Computed values

When monoclinic (P21/c) ZrO2 with Sr on 3.12% of the cation sites, compensating vacancies on 1.56% of the O sites and uncompensated vacancies on 1.56% of the O sites (stress-free, one quasi-random Zr31SrO62 cell) is calculated with r2SCAN+rVV10, the monoclinic cell angle is 98.8 ° and the cell volume normalised by the number of cation sites is 35.13 Å^3.
When a single In adatom on Pt(100) is calculated with r2SCAN+rVV10, the adatom–Pt bond length (shortest) at the lowest-barrier diffusion transition state is 2.64 Å, the adatom height at the transition state of the easiest hop, relative to the clean surface's outermost atom is 2.26 Å, the q_Bader at the saddle point of the easiest hop is 0.65 e and the absolute value of the Hirshfeld-projected spin moment on the adatom, easiest-hop TS is 0.00 μ_B.
When SiH2Cl2 on Co/Si-terminated CoSi(100) with 3.4 preadsorbed CO per nm² (1.17 nm² cell) is calculated with RPBE//rev-vdW-DF2 (remark: the same calculation in rev-vdW-DF2 missed its lab check on clean surfaces), the adsorption energy E_ads (negative = bound) is -0.69 eV.
We ran transition-state theory on RPBE with PBEsol's prefactor on a single N adatom on Mo(100) (remark: the same calculation in r2SCAN+rVV10 missed its lab check on barriers; probably depends on the cell's size) and found that its rate constant k_hop(25 °C) per path, easiest direction is 0.0090 s⁻¹, its rate constant k_hop(100 °C) per path, easiest direction is 9.1 s⁻¹, its rate constant k_hop(250 °C) per path, easiest direction is 24000 s⁻¹ and its rate constant k_hop(400 °C) per path, easiest direction is 1.9e+06 s⁻¹.
When the titanium–fluorine complex (Ti_Hf–F_O) in HfZrO4 (HZO) (space group #7) (polar orthorhombic phase, Hf and Zr in alternate (001) planes, charge +2, spin 1/2, on the O site with 1 Hf and 2 Zr at a mean 2.11 Å, about C1 symmetry, nucleus: O with 1 Ti at 2.10 Å, 1 Hf at 2.16 Å, 1 O at 2.22 Å and 1 Zr at 2.36 Å, with the most spin) is calculated with HSE06, the l = 1 component of the spin population in the atom's PAW sphere is 0.494 electrons.
When the decomposition of surface-bound Al(CH3)2Cl to surface-bound Al(CH3)2 and Cl on Al-terminated Al3Ta(110) bearing an Cl precoverage of 8.6 per nm² (1.4 nm² cell) is calculated with harmonic transition-state theory on RPBE//rev-vdW-DF2 (remark: the surface itself rearranges; an adsorbed state may be short-lived; the layer has a lower arrangement that the search missed; the layer rearranges into a higher form than its reference, and a lower one may exist; may include a further rebuilding of the surface; may be too fast, as any rise to the separated fragments isn't counted; the reactant is unbound in this method, so this means little), the log10 of the forward rate coefficient in s⁻¹ at 200 °C is 7.1, the log10 of the forward rate coefficient in s⁻¹ at 300 °C is 8.4 and the log10 of the forward rate coefficient in s⁻¹ at 400 °C is 9.3.
When Al replacing Si at the NiSi2(111)/α-quartz SiO2(0001) coincidence interface (Si-terminated NiSi2, O-terminated SiO2) (one solute atom per 0.88 nm², matched at 7:4 surface cells, rotated by 19.1°, SiO2 strained by 2.4% and 2.4%) is calculated with r2SCAN (remark: not checked against measurements; an idealized interface, with no sites tried inside the SiO2; the partner has distorted), the solute segregation energy to the energetically preferred site from a substitutional site in bulk NiSi2 (negative if bound) is -0.19 eV.
We ran r2SCAN on an O atom (bonded to 1 In, 1 Ga and 1 Zn; 2.67 Å from the defect) at interstitial H (charge +1; as a hydroxyl; nearest metals Ga at 2.4 Å, Ga at 2.4 Å, Zn at 2.4 Å, Ga at 2.8 Å and Zn at 3.1 Å) in amorphous mixed oxide of indium, gallium and zinc in the atomic proportions 1:4:1 (remark: such values missed their lab check; a learned potential made the glass) and found that its oxygen-17 quadrupolar coupling C_Q is 5.08 MHz and its EFG asymmetry parameter η is 0.17.